{"formula": "rutile TiO2", "case": "(001) biaxial strain, ε = -1%", "lab value": "unstrained TiO2 (anatase, I41/amd): hole mass 0.8 m_e", "xc": "PBEsol", "hole mass (harmonic mean over directions) [m_e]": 2.232, "energy relative to the unstrained cell [meV/atom]": 2.765, "mean in-plane stress, positive in tension [GPa]": -3.822}
{"formula": "Ge3Hf3N8", "sg": "No. 174", "xc": "r2SCAN", "hole mass (harmonic mean over directions) [m_e]": 1.364}
{"formula": "magnesium mercury telluride (Mg2HgTe3)", "sg": "No. 119", "xc": "PBEsol", "hole mass (harmonic mean over directions) [m_e]": 0.249}
{"formula": "Hf3ZrO8", "sg": "P-1", "xc": "PBE", "remark": "doubtful", "hole mass (harmonic mean over directions) [m_e]": 1.278}
{"formula": "Sr3HfTiO7", "sg": "I4mm", "xc": "LDA", "hole mass (harmonic mean over directions) [m_e]": 1.389}
{"formula": "ordered In0.25Al0.75P", "sg": "No. 6", "case": "P = 0.5 GPa", "xc": "GLLB-SC", "hole mass (harmonic mean over directions) [m_e]": 0.435}
{"formula": "Ge5Si9", "sg": "No. 160", "xc": "PBEsol", "hole mass (harmonic mean over directions) [m_e]": 0.145}
{"formula": "ordered AlSb0.25As0.75", "sg": "No. 215", "xc": "PBEsol", "hole mass (harmonic mean over directions) [m_e]": 0.198, "shear modulus (Hill average) [GPa]": 35.93, "Young's modulus (Hill average) [GPa]": 91.34, "elastic constant C11 [GPa]": 99.22, "elastic constant C12 [GPa]": 50.09}
{"formula": "ordered Ge0.25Si0.75", "sg": "No. 8", "case": "+1% strain applied along the [100] axis", "xc": "LDA", "hole mass (harmonic mean over directions) [m_e]": 0.182}
{"formula": "Ti2N2O", "sg": "No. 36", "case": "sheared by +1.2% between the [100] and [001] axes", "xc": "PBE", "remark": "doubtful", "hole mass (harmonic mean over directions) [m_e]": 1.849}
{"formula": "Mg4ZnSe5", "sg": "I4/m", "xc": "PBE+D3(BJ)", "hole mass (harmonic mean over directions) [m_e]": 0.600, "shear modulus (Hill average) [GPa]": 47.90, "Young's modulus (Hill average) [GPa]": 115.9, "elastic constant C11 [GPa]": 132.1, "elastic constant C12 [GPa]": 35.39}
{"formula": "ordered ZrS1.5Se0.5", "sg": "No. 156", "xc": "GLLB-SC", "hole mass (harmonic mean over directions) [m_e]": 0.373}
{"formula": "spinel Si3N4", "xc": "PBEsol", "remark": "doubtful", "hole mass (harmonic mean over directions) [m_e]": 0.759}
{"formula": "ordered Ge0.25Si0.75O2", "sg": "No. 143", "case": "-1.5% equibiaxial strain in (0001), other strain components zero", "xc": "PBE", "hole mass (harmonic mean over directions) [m_e]": 1.939, "energy relative to the unstrained cell [meV/atom]": 2.246, "mean in-plane stress, positive in tension [GPa]": -1.162}
{"formula": "CsCu2Br3", "sg": "Cmcm", "case": "+1% uniaxial strain along [010]", "xc": "PBEsol", "hole mass (harmonic mean over directions) [m_e]": 1.638, "energy relative to the unstrained cell [meV/atom]": 0.058, "uniaxial stress, positive in tension [GPa]": 0.090}
{"formula": "ordered Sn0.75Ge0.25Se", "sg": "No. 6", "case": "(001) biaxial strain, ε = -1%", "xc": "rev-vdW-DF2", "hole mass (harmonic mean over directions) [m_e]": 0.208, "energy relative to the unstrained cell [meV/atom]": 1.557, "mean in-plane stress, positive in tension [GPa]": -0.904}